Simulation summary

r2SCAN with spin–orbit coupling gives Fr2IF in P4/nmm a VB spin splitting of 0.00 meV, a valence-band spin-splitting coefficient α of 0.00 eV Å, a conduction-electron spin splitting of 0.00 meV and a k-linear conduction-band spin-splitting coefficient of 0.00 eV Å.
r2SCAN with spin–orbit coupling predicts that Pb6Se5S in C2/m, monoclinic has a VB spin splitting of 0.00 meV, a valence-band spin-splitting coefficient α of 0.00 eV Å, a conduction-electron spin splitting of 0.00 meV and a k-linear conduction-band spin-splitting coefficient of 0.00 eV Å.